When the reaction Ru(tmm)(CO)3 → C7H5O3Ru* + H* (by C-H scission; Ru(tmm)(CO)3 = tricarbonyl(trimethylenemethane)ruthenium) at a full inhibitor layer of (dimethylamino)dimethyl(octyl)silane (bound by SiMe2(nOct)(NMe2) → SiC12H28N* + ½ H2; 1.9 per nm²) on clean Ru(0001) surface (1.57 nm² cell) is calculated with optB88-vdW//r²SCAN+rVV10 (remark: not checked against measurements; an unconfirmed saddle), the saddle-point energy relative to the isolated reactants is -0.11 eV, the E_TS − E_IS, with the adsorbed state as initial state (IS) is 1.07 eV and the ΔE‡ shift of the TS level by the inhibitor (inhibited − uninhibited, best site on each) is 2.62 eV.

When the reaction MoCl5 → MoCl4* + Cl* at a full inhibitor layer of 3-hexyne (bound by hexyne + H* → C6H11*; 2.8 per nm²) on wurtzite CoO(0001) with 5.7 bridging OH per nm² (a model of cobalt's native oxide) (1.40 nm² cell) is calculated with optB88-vdW//r²SCAN+rVV10 (remark: not checked against measurements; from a constrained structure, not a true saddle; its electronic state is in doubt; this method nearly closes the oxide's gap), the saddle-point energy relative to the isolated reactants is 0.29 eV and the ΔE‡ shift of the TS level by the inhibitor (inhibited − uninhibited, best site on each) is 4.25 eV.

When the reaction O-[C3H9Si]* + TiCl4 → O-TiCl3* + [C3H9Si]Cl at a full inhibitor layer of (dimethylamino)trimethylsilane (bound by SiMe3(NMe2) + H* → SiC3H9* + C2H7N; 3.4 per nm²), less one molecule per cell, on amorphous TiO2 with 4.1 OH/nm² (1.46 nm² cell) is calculated with r²SCAN+rVV10 (remark: one patch of a glass that a learned potential made), the net Bader charge of the reacting O atom at the TS is -1.19 e, the net Bader charge of the reacting Si atom at the TS is 2.92 e, the net Bader charge of the reacting Ti atom at the TS is 2.17 e and the net Bader charge of the reacting Cl atom at the TS is -0.68 e.

We ran transition-state theory on r²SCAN+rVV10 on the reaction Cl* + RuO4 → RuO4Cl* (bound by one of its O in the place of that Cl) on chlorinated monoclinic HfO2(-111), with 2.3 terminal Cl and 6.9 bridging Cl per nm² (1.31 nm² cell, gas at 10 Pa) (remark: this method missed its lab check on sticking probabilities; includes the strain of a crowded layer; the product can fall back, so it assumes a further step that takes 1 s) and found that its log10(r_net / s⁻¹) per site at 150 °C, competing reactions neglected is -20.1, its log10(r_net / s⁻¹) per site at 250 °C, competing reactions neglected is -18.6, its log10(r_net / s⁻¹) per site at 350 °C, competing reactions neglected is -17.6 and its log10(r_net / s⁻¹) per site at 450 °C, competing reactions neglected is -16.8.

We ran transition-state theory on rev-vdW-DF2//r²SCAN+rVV10 on MoO2Cl2 adsorbed on a full inhibitor layer of octylphosphonic acid (bound by OctPO3H2 + NH2* → PC8H18O3* + NH3; 4.3 per nm²), less one molecule per cell, on amorphous Si3N4 with 4.3 NH2 and 4.3 NH per nm² (1.16 nm² cell, gas at 10 Pa) (remark: not checked against measurements; one patch of a glass that a learned potential made; the reference layer relaxed to a lower form; the slab has a lower form; with estimated vibrations) and found that its log10(equilibrium coverage) of the molecularly adsorbed species at 400 °C, as a fraction of sites and with reactions neglected is -10.1.

When the reaction HfCp(OMe)3 → C8H13HfO3* + H* (by C-H scission; HfCp(OMe)3 = (cyclopentadienyl)trimethoxohafnium) at a full inhibitor layer of butanethiol (bound by BuSH → C4H9S* + ½ H2; 6.1 per nm²), less one molecule per cell, on clean W(110) surface (1.48 nm² cell, gas at 10 Pa) is calculated with transition-state theory on r²SCAN+rVV10 (remark: not checked against measurements; an unconfirmed saddle; assumes that the H is carried off; the inhibitors move aside, over an unknown barrier; the reference layer relaxed to a lower form; with estimated vibrations), the log10(r_net / s⁻¹) per site at 150 °C, competing reactions neglected is -19.9, the log10(r_net / s⁻¹) per site at 250 °C, competing reactions neglected is -17.5 and the log10(r_net / s⁻¹) per site at 350 °C, competing reactions neglected is -15.9.

We ran rev-vdW-DF2//r²SCAN+rVV10 on tricarbonyl(trimethylenemethane)ruthenium adsorbed on a full inhibitor layer of 1,2,4-triazole (bound by triazole → C2H2N3* + ½ H2; 5.4 per nm²) on bare Cu(111) (1.48 nm² cell) (remark: not checked against measurements) and found that its molecular E_ads, negative for exothermic adsorption is -0.41 eV.

When the reaction MoH2(C5H5)* + H2 → MoH3(C5H5)* + H* (with that H on an atom that held the fragment) on methylated amorphous SiO2 (a model of SiOCH), with 2.8 Si-CH3 and 1.4 OH per nm², carrying the product of O-H* + MoCp2H2 → O-MoH2(C5H5)* + CpH (1.45 nm² cell, gas at 10 Pa) is calculated with transition-state theory on optB88-vdW//r²SCAN+rVV10 (remark: not checked against measurements; one patch of a glass that a learned potential made; the product can fall back, so it assumes a further step that takes 1 s; the slab may have a lower form; with estimated vibrations), the log10(r_net / s⁻¹) per site at 150 °C, competing reactions neglected is -26.1, the log10(r_net / s⁻¹) per site at 250 °C, competing reactions neglected is -23.3, the log10(r_net / s⁻¹) per site at 350 °C, competing reactions neglected is -21.4 and the log10(r_net / s⁻¹) per site at 450 °C, competing reactions neglected is -20.0.

When a full inhibitor layer of aniline (bound by aniline → C6H6N* + H*, opening a bond of the surface) on Si0.5Ge0.5(100) with Si–Ge dimers each carrying OH on the Si and H on the Ge, the OH alternating sides along the row (1.22 nm² cell, 3.3 molecules per nm²) is calculated with HSE06-D3(BJ)//r²SCAN+rVV10 (remark: r2SCAN+rVV10 missed its lab check on layers' densities and losses; this layer may not form), the layer-averaged reaction energy per molecule is -0.66 eV.

When the reaction C5H7O2* + H2 → Hacac + H* at a full inhibitor layer of acetylacetone (enol) (bound by Hacac → C5H7O2* + ½ H2; 2.4 per nm²) on clean Pt(111) surface (1.67 nm² cell, gas at 10 Pa) is calculated with transition-state theory on optB88-vdW//r²SCAN+rVV10 (remark: r2SCAN+rVV10 missed its lab check on layers' densities and losses), the Arrhenius-form activation energy for release of the gaseous product from the surface at 250 °C is 0.95 eV and the log10 k in s⁻¹ for the product desorption step at 250 °C is 9.0.

When the reaction HfCl4 → HfCl3* + Cl* on bare tetragonal W2N(001), of the β-Mo2N type (1.46 nm² cell, gas at 10 Pa) is calculated with transition-state theory on rev-vdW-DF2//r²SCAN+rVV10 (remark: this method missed its lab check on sticking probabilities; a structure isn't fully relaxed; its electronic state is in doubt; the product can fall back, so it assumes a further step that takes 1 s; the slab has a lower form), the log10(r_net / s⁻¹) per site at 150 °C, competing reactions neglected is -7.9, the log10(r_net / s⁻¹) per site at 250 °C, competing reactions neglected is -6.2, the log10(r_net / s⁻¹) per site at 350 °C, competing reactions neglected is -5.1 and the log10(r_net / s⁻¹) per site at 450 °C, competing reactions neglected is -4.2.

We ran optB88-vdW//r²SCAN+rVV10 on the reaction HfCp2Me2 → C12H15Hf* + H* (by C-H scission; HfCp2Me2 = bis(cyclopentadienyl)dimethylhafnium) on clean Mo(110) surface (1.12 nm² cell) (remark: not checked against measurements; other bonds change too) and found that its final-state energy with products adsorbed, relative to reactants at infinite separation is -3.19 eV.

We ran optB88-vdW//r²SCAN+rVV10 on the reaction [C2H5O]* + Ru(chd)(CO)3 → [C2H5O]Ru(chd)(CO)2* + CO (Ru(chd)(CO)3 = tricarbonyl(1,3-cyclohexadiene)ruthenium) at a full inhibitor layer of ethanol (bound by EtOH → C2H5O* + ½ H2; 6.7 per nm²) on pristine TiN(100) (1.78 nm² cell) (remark: not checked against measurements; from a constrained structure, not a true saddle) and found that its saddle-point energy relative to the isolated reactants is 5.18 eV.

When H2 adsorbed on Cu2O(100) with 5.6 bridging OH per nm² (a model of copper's native oxide), carrying the product of O-H* + Ru(EtCp)(dmpd) → O-Ru(EtCp)* + Hdmpd (1.43 nm² cell) is calculated with transition-state theory on HSE06-D3(BJ)//r²SCAN+rVV10 (remark: not checked against measurements; its electronic state is in doubt; the precursor's own reaction is doubtful), the log10 of the rate constant for non-dissociative desorption in s⁻¹ at 150 °C is 12.7, the log10 of the rate constant for non-dissociative desorption in s⁻¹ at 250 °C is 12.8, the log10 of the rate constant for non-dissociative desorption in s⁻¹ at 350 °C is 12.8 and the log10 of the rate constant for non-dissociative desorption in s⁻¹ at 450 °C is 12.8.

When the reaction C8H11O3Si* + H2 → C8H12O3Si + H* at a full inhibitor layer of trimethoxy(phenyl)silane (bound by SiPh(OMe)3 + H* → SiC8H11O2* + CH4O; 1.8 per nm²) on amorphous Al2O3 with 7.2 OH/nm² (1.11 nm² cell, gas at 10 Pa) is calculated with transition-state theory on r²SCAN+rVV10 (remark: this method missed its lab check on layers' densities and losses; crowded by its periodic images; one patch of a glass that a learned potential made; the slab has a lower form; with estimated vibrations), the Arrhenius E_a of the reaction from the adsorbed state at 250 °C is 1.75 eV, the base-10 logarithm of the Arrhenius A factor for reaction from the adsorbed precursor state in s⁻¹ at 250 °C is 10.6, the log10 of the rate constant from the adsorbed state in s⁻¹ at 250 °C is -6.3 and the log10 γ (γ = reaction probability per collision) at 250 °C is -24.9.

When the reaction [C4H9S]* + Hf(NMe2)4 → NMe2* + [C4H9S]Hf(NMe2)3 (Hf(NMe2)4 = tetrakis(dimethylamido)hafnium) at a full inhibitor layer of butanethiol (bound by BuSH → C4H9S* + H*; 3.6 per nm²), less one molecule per cell, on adsorbate-free (111) surface of CoSi2 whose outermost trilayer is Si-Co-Si (1.10 nm² cell, gas at 10 Pa) is calculated with transition-state theory on rev-vdW-DF2//r²SCAN+rVV10 (remark: not checked against measurements; with estimated vibrations), the log10(r_net / s⁻¹) per site at 150 °C, competing reactions neglected is -17.0, the log10(r_net / s⁻¹) per site at 250 °C, competing reactions neglected is -15.2 and the log10(r_net / s⁻¹) per site at 350 °C, competing reactions neglected is -14.0.

When the reaction Hf(NMe2)4 → HfC6H18N3* + C2H5N* + H* (in which further bonds part too; Hf(NMe2)4 = tetrakis(dimethylamido)hafnium) on bare Ta(110) (1.23 nm² cell) is calculated with r²SCAN+rVV10, the lower bound on the imaginary frequency of the transition state is 59 cm^-1.

We ran transition-state theory on r²SCAN+rVV10 on the reaction O-H* + Ru(EtCp)2 → O-Ru(EtCp)* + EtCpH (Ru(EtCp)2 = bis(ethylcyclopentadienyl)ruthenium) at a full inhibitor layer of pyridine (bound by pyridine → C5H4N* + H*; 2.0 per nm²), less one molecule per cell, on amorphous MoO3 surface bearing 4.1 OH groups per square nanometer, a model of the native oxide on Mo metal (1.46 nm² cell, gas at 10 Pa) (remark: not checked against measurements; a structure isn't fully relaxed; one patch of a glass that a learned potential made; with estimated vibrations) and found that its Arrhenius-form activation energy for release of the gaseous product from the surface at 250 °C is 1.10 eV, its log10 A (s⁻¹) for desorption of the gaseous product at 250 °C is 18.7 and its log10 k in s⁻¹ for the product desorption step at 250 °C is 8.0.

We ran optB88-vdW//r²SCAN+rVV10 on the reaction Si-H* + NiCp2 → Si-Ni(C5H5)* + CpH (NiCp2 = bis(cyclopentadienyl)nickel) on Si(100)-(2×1), with one H on each dimer atom (1.18 nm² cell) (remark: r2SCAN+rVV10 missed its lab check on barriers; a spin crossing wasn't calculated; its electronic state is in doubt) and found that its E_TS − E_IS, with the adsorbed state as initial state (IS) is 0.68 eV and its saddle-point energy relative to the isolated reactants is 0.04 eV.